## zinc indium gallium oxide ZnInGaO4 (space group #160), rhodium atom occupying an indium lattice site, ordered host, defect in charge state 0
r2SCAN results
distance from Rh to O (the 6 nearest O): 2.09 Å
stretching force constant between Rh and O (the 6 nearest O): 6.1 eV/Å²